DFT results

Crystal; System; Functional; Remark; a_iso(¹⁷O) [MHz]; ¹⁷O anisotropic hfi parameter (A∥ − a)/2 [MHz]
ferroelectric orthorhombic HfO2; (C(O) + La(Hf)) complex, charge 0, spin 1/2, on the O site with 4 Hf at a mean 2.18 Å, about C1 symmetry, nucleus: O with 3 Hf at 2.01 to 2.22 Å, 2.81 Å from the atom with the most spin; r2SCAN on HSE06 geometries; "the electron may be partly the host's own; in a test radical the isotropic part was over 25% off the all-electron value"; -9.79; -4.20